1. K2ThF6 in P-62m, O substituting for F (10-fold site), 8.33% O: r²SCAN net magnetic moment of the simulation cell (spin only) 1 Bohr magnetons, maximum spin magnetic moment on a single atom 0.900 Bohr magnetons
2. RhAuIn4 in P4/mmm, (101) surface, 11.1 Å film: BLYP (remark: doubtful: it includes the strain energy of another functional's geometry) surface energy σ 0.44 J/m2
3. Zr2PtGe (010) surface in P2_1/m, no. 11, 5.9 Å film: r²SCAN N(E) within ~0.2 eV of EF 0.813 states/eV per atom
4. Pt5PbSi in P4/mmm, no. 123, neutral platinum-on-silicon antisite defect (Pt_Si), 28-atom cell: TM N(E) within ~0.4 eV of EF 0.521 states/eV per atom
5. NiF3 in R-3, no. 148: MS0 maximum spin magnetic moment on a single atom 1.375 Bohr magnetons
6. TaMoCo5Pt in Amm2: EAM (force field) (remark: doubtful: it relaxed to a cell whose proportions differ from the given one's by over 8%) bulk modulus 170 GPa
7. RuPd2NiGe2 (001) surface in P4_2/nmc, no. 137, 19.1 Å film: DFT-LDA work function 4.97 eV
8. In2Ga3AsSb4 in Imm2, no. 44, neutral indium monovacancy (V_In) (next to 2 As and 2 Sb), 30-atom cell: rev-vdW-DF2 calculated E_gap (HOMO-LUMO) 0.000 eV
9. Au2CuSn4 (001) surface in C2/m, no. 12, 17.6 Å film: r2SCAN+D3(BJ)-ATM N(E) within ~0.2 eV of EF 0.372 states/eV per atom
10. YIrSn in Pnma: r²SCAN V/N 21.2 Å³ per atom
11. PdAgZn2 in Fm-3m: HSE N(E) within ~0.2 eV of EF 0.259 states/eV per atom, mean Fermi speed 13.73 10⁵ m/s
12. LaRhPdSbAs (100) surface in P4/nmm, no. 129, 13.4 Å film: r²SCAN average distance from each atom to its closest neighbor 2.665 Å, slab thickness d between the centres of the outermost atoms 11.72 Å, smallest interatomic separation 2.374 Å
13. monteponite (CdO), (001) surface, 21.2 Å film: PBEsol+SOC N(E) within ~0.2 eV of EF 0.229 states/eV per atom
14. K2AgCoH6 in P-3m1, no. 164, neutral potassium interstitial (K_i), 30-atom cell: r2SCAN+rVV10 calculated largest eigenvalue gap in the neighborhood of the Fermi level 1.880 eV, calculated E_gap (HOMO-LUMO) 0.000 eV
15. U2RhC2 (001) surface in I4/mmm, no. 139, 6.2 Å film: optB86b-vdW (remark: doubtful: it includes the strain energy of another functional's geometry) surface energy σ 2.34 J/m2
16. Pt3Zn2 (10-11) surface in R-3m, no. 166, 9.7 Å film: DFT-LDA work function 4.76 eV